Calculations on a sheet of BaSrF2I2 with PBE+D3(BJ) (remark: doubtful: it includes the strain energy of another functional's geometry) yield a ΔE_mix vs. isostructural 2D SrFI and 2D BaFI of 10.40 meV atom⁻¹.

Calculations on PtBi2 [I4/mmm] with DFT-PBEsol yield a ΔHf of -0.13 eV atom⁻¹.

Calculations on the CdSSe4Zn4 (100) surface [Imm2, No. 44] (slab thickness = 8.2 Å) with DFT-PBE yield an E_vac − E_VBM of 5.80 eV.

Calculations on a neutral vacancy on the N sublattice (site 1 of 4) in GeN4Si2 [Cc, No. 9] (28-atom supercell, referenced to the pure elements) with DFT-PBE yield an E_form of 3.91 eV.

With DFT (LDA), we obtain for a substitutional N impurity at the O site (6-fold site) in HfO6Sr2Ti [I4/m, No. 87] (dopant: N, 8.33%) a total spin moment per cell of 1 μB and a largest single-site spin moment (m_max) of 0.236 μB.

In the lab, Al0.5In0.5P (alloy, F-43m) shows a smallest direct gap of 2.61 eV (film, 6e+17 carriers per cm³, p-type cladding layer in laser structure, photoreflectance). Calculations on CuPt-type AlInP2 with LAK yield a computed energy band gap of 2.09 eV.

With hybrid DFT (HSE06), we obtain for the (110) surface of KNaLi2Te2 [Pmma] (7.0 Å film) a computed smallest valence-to-conduction band gap at the same k-point of 2.503 eV.

With DFT (r2SCAN), we obtain for HfO8TiV2 [Cm, No. 8] a largest single-site spin moment (m_max) of 0.713 μB.

With DFT-PBE, we obtain for the ScY (11-20) surface [P-6m2, No. 187] (slab thickness = 10.3 Å) an average DOS within approximately ±0.2 eV of the Fermi level of 1.980 states/eV per atom.

Calculations on the (010) surface of TaNbN2 [Pmc21] (11.5 Å film) with DFT-PBE yield a work function φ of 3.87 eV.

Experimentally, HfO2 (phase not stated) has an electron affinity of 2.7 eV. With DFT-PBEsol, we obtain for the rutile HfO2 (001) surface [P4_2/mnm, No. 136] (slab thickness = 8.0 Å) a CBM depth below vacuum of 2.04 eV.

With DFT-PBEsol, we obtain for a neutral vacancy on the Be sublattice (site 1 of 5) in Be5CdO6 [Cm, No. 8] (supercell of 36 atoms) a total spin moment per cell of 2 μB and a largest single-site spin moment (m_max) of 0.304 μB.

With HSEsol, we obtain for AlLaO6ScY [R3, No. 146] a computed energy band gap of 6.17 eV.

Measurements on undoped AgCl (Fm-3m) find a band gap of 3.27 eV (indirect). Calculations on a substitutional Au impurity at the Ag site in rocksalt AgCl [Fm-3m, No. 225] (1 of 16 replaced) with GFN1-xTB (tight binding) (remark: doubtful) yield a computed widest band gap in the vicinity of the Fermi level of 1.408 eV and a computed energy gap between occupied and unoccupied states of 1.408 eV.

Calculations on the GeMgMn (100) surface [P4/nmm, No. 129] (slab thickness = 9.7 Å) with DFT (r2SCAN) yield an average DOS within approximately ±0.2 eV of the Fermi level of 0.438 states/eV per atom, a spin polarization P close to the Fermi level of -9.37 % and a largest single-site spin moment (m_max) of 3.657 μB.

Calculations on AsGaInP [I2_12_12_1, No. 24] with PBEsol+D3 yield an average volume per atom of 23.7 A^3/atom.